NaSmO2 (I41/amd): calculated and measured properties

### Lattice constant c
| source | value | notes |
|---|---|---|
| PBEsol | 10.52 Å | calculated |
| expt. | 10.64 Å | tetragonal α-LiFeO2 structure |

### Lattice constant a
| source | value | notes |
|---|---|---|
| PBEsol | 4.659 Å | calculated |
| expt. | 4.697 Å | tetragonal α-LiFeO2 structure |